Calculated properties

O vacancy near the interface of amorphous Al₂O₃ on monolayer MoS₂, 3-coordinated site (all Al) in amorphous Al₂O₃, 3.7 Å away from interface 1 by HSE06+D3(BJ) (remark: one site in one model; one charge is only metastable; not converged with the cell's size; this method missed its lab check) → Fermi level at the +1/0 charge-state crossover, relative to the monolayer MoS₂ VBM 2.50 eV, (+1/0) CTL below the CBM of monolayer MoS₂ -0.38 eV, E(+1/0) − EV, with EV of amorphous Al₂O₃ 3.20 eV, Ec − E(+1/0), amorphous Al₂O₃ 2.23 eV
V_O–2H complex near the a-SiO₂/monolayer MoS₂ interface, d_int = 1.8 Å (in a-SiO₂, from interface #1) by HISS (remark: one site in one model; one charge is only metastable; the passivant doesn't stay bonded at the defect; includes a wider rearrangement of the stack; an unsure charge correction; the same calculation in HSE06 missed its lab check) → Fermi level at the +4/+2 charge-state crossover, relative to the monolayer MoS₂ VBM -0.29 eV, Fermi level at the +4/0 charge-state crossover, relative to the monolayer MoS₂ VBM -0.67 eV
oxygen vacancy with an added nitrogen atom near the interface of amorphous HfO₂ deposited on monolayer MoS₂, d_int = 1.1 Å (in a-HfO₂, from interface #1) by HISS (remark: one site in one model; the defect moves or rebonds away from this site; the same calculation in HSE06 missed its lab check) → Fermi level at the +3/+1 charge-state crossover, relative to the monolayer MoS₂ VBM 0.72 eV